First-principles data

Task: estimate the r²SCAN result for Ba<sub>2</sub>CuAu<sub>3</sub>Ge<sub>4</sub> (No. 115).
Answer: reflectance (450 nm) 42 %, reflectance (550 nm) 47 %, reflectance (633 nm) 54 % and reflectance (650 nm) 54 %